Computed values

silicon vacancy (V_Si) in the vicinity of the Si(001)-Al₂O₃ interface, 0.4 Å into the Si from interface 2, the lower (001) face of Si against Al2O3, at a site bonded to 2 O + 2 Si by HSE (remark: one site in one model; its rebonding leaves an atom further out short of a bond) => total spin moment in charge state +2 0.00 μB, shortest O-Si distance across the vacancy in charge state +2 1.75 angstrom
interstitial H in the HfSiO₄/Si(001) interface region, HfSiO₄ on the lower Si(001) face, interface 2, 7.9 Å into the Si, bonded to 2 Si for q = +1, to 1 Si for q = -1 by HSE (remark: one site in one model) => total spin moment in charge state 0 1 μB, shortest interatomic distance from the H atom to a bonded neighbour, Si, charge state 0 1.624 angstrom, IAO-based partial atomic charge on H at total charge 0 -0.11 e, max. Hirshfeld spin per atom (Si, q = 0) 0.19 μB
an O vacancy with added NH near the interface of amorphous Al2O3 on amorphous InGaZnO4, 0.7 Å into the amorphous InGaZnO4 from interface 2 by HSE (remark: one site in one model; the passivant doesn't stay bonded at the defect) => total spin moment in charge state +6 0.00 μB
interstitial O in the HfO₂/Si(001) interface region, 0.7 Å into the Si from interface 1, the upper (001) face of Si against HfO2, bonded to 2 Hf + 1 Si at charge 0, bonded to 3 Hf at charge -2 by HSE (remark: one site in one model; its depth differs with its charge) => total spin moment in charge state -2 0.00 μB, shortest interatomic distance from the O atom to a bonded neighbour, Hf, charge state -2 2.096 angstrom, IAO-based partial atomic charge on O at total charge -2 -0.81 e